| crystal | symmetry | case | functional | remark | result |
|---|---|---|---|---|---|
| bare TiN(100) | - | C atom (in C4F5; bonded to 2 C and F) of reacted hexafluorobutadiene (split into C4F5 (on Ti) and F (on Ti)), coverage 0.86 per nm² | r²SCAN on r²SCAN+rVV10 geometries | other products may be lower | Bader charge of C (ground state) 0.51 e; Bader charge of C (with the core hole, counting its charge) -0.66 e; adsorbate's gain of Bader electrons with the core hole (which overstates the charge transfer) 0.71 |
| amorphous SiO$_{2}$ surface with OH at an areal density of 4.1 nm⁻² | - | C atom (in a molecule with no bond to the surface; bonded to 2 H, C and S) of intact adsorbed HexSH, coverage 0.69 per nm² | r²SCAN on r²SCAN+rVV10 geometries | one small patch, and a learned potential made the glass; the surface is metastable, as it has a lower form | Bader charge of C (ground state) -0.10 e; Bader charge of C (with the core hole, counting its charge) -1.07 e; adsorbate's gain of Bader electrons with the core hole (which overstates the charge transfer) 0.09 |
| Ru(0001), with a quarter layer of O in hcp hollows (2×2) | - | C atom (in C2H6N; bonded to 3 H and N; C-N 1.46 Å) of the adsorbed product of the step SiMe3(NMe2) → SiMe3* + NMe2*, coverage 0.99 per nm² | r²SCAN on r²SCAN+rVV10 geometries | the product may have lower forms | Bader charge of C (ground state) 0.30 e; Bader charge of C (with the core hole, counting its charge) -0.77 e; adsorbate's gain of Bader electrons with the core hole (which overstates the charge transfer) 0.55 |
| amorphous Al2O3 with 7.2 OH per nm² | - | C atom (in a molecule with no bond to the surface; bonded to 2 C and S) of intact adsorbed PhSH, coverage 0.90 per nm² | r²SCAN on r²SCAN+rVV10 geometries | one small patch, and a learned potential made the glass; the surface is metastable, as it has a lower form | Bader charge of C (ground state) -0.16 e; Bader charge of C (with the core hole, counting its charge) -1.25 e; adsorbate's gain of Bader electrons with the core hole (which overstates the charge transfer) 0.10 |
| clean Si(100)-p(2×2) surface with asymmetric dimers | - | C atom (bonded to H and 2 C) of intact adsorbed hexafluoroacetylacetone (enol), coverage 0.85 per nm² | r²SCAN on r²SCAN+rVV10 geometries | - | Bader charge of C (ground state) -0.16 e |
| hydroxylated monoclinic HfO$_{2}$ ($\bar{1}$11) facet with 2.3 terminal OH and 2.3 μ-OH groups per nm² | - | C atom (bonded to H, O and C, and to O of the surface) of intact adsorbed butanal, coverage 0.76 per nm² | r²SCAN on r²SCAN+rVV10 geometries | a bond of the surface opens | Bader charge of C (ground state) 1.07 e; Bader charge of C (with the core hole, counting its charge) -0.03 e; adsorbate's gain of Bader electrons with the core hole (which overstates the charge transfer) 0.62 |
| bare Mo(110) | - | C atom (in C4H9S; bonded to 2 H and 2 C; the lower in binding energy of 2 such) of reacted BuSH (split into C4H9S (on Mo) and H (on Mo)), coverage 0.89 per nm² | r²SCAN on r²SCAN+rVV10 geometries | other products may be lower | Bader charge of C (ground state) 0.06 e; Bader charge of C (with the core hole, counting its charge) -1.06 e; adsorbate's gain of Bader electrons with the core hole (which overstates the charge transfer) 0.40 |
| 4H-SiC | P63mc | As on Si's site next to interstitial O, 4H polytype, charge +1, on the Si site with 4 C at 1.88 to 1.89 Å and the C site with 4 Si at 1.88 to 1.90 Å | DFT (r2SCAN) | - | Bader charge of C (one atom 1.0 Å from the defect's centre) -1.00 e; Bader charge of C (one atom 2.3 Å from the defect's centre) -2.22 e; Bader charge of Si (one atom 2.3 Å from the defect's centre) 2.79 e; Bader charge of Si (one atom 2.5 Å from the defect's centre) 2.85 e; Bader charge of C (one atom 2.6 Å from the defect's centre) -2.24 e; Bader charge of Si (one atom 2.6 Å from the defect's centre) 2.76 e |